Crystal & Case & Theory & Remark & Result \\
\hline
an O vacancy with added N near the interface of orthorhombic Hf0.5Zr0.5O2(100) on amorphous Al2O3 & 0.7 Å into the amorphous Al2O3 from interface 1 & r²SCAN & one site in one model; a metastable level in HSE06; the glass itself may hold the carrier; the passivant doesn't stay bonded at the defect; the same calculation in HSE06 missed its lab check & E(+4/+3) − Ev, orthorhombic Hf0.5Zr0.5O2 0.59 eV \\
O interstitial (O_i) near the interface, o-Hf0.5Zr0.5O2(100) on a-SiO2 & 0.8 Å into amorphous SiO2 from interface 2, bonded to 1 O + 1 Si at charge +2 and to 1 Hf + 2 Si at charge -2 & r²SCAN & one site in one model; not converged with the cell's size; the same calculation in HSE06 missed its lab check & E(0/-2) − Ev, orthorhombic Hf0.5Zr0.5O2 1.99 eV \\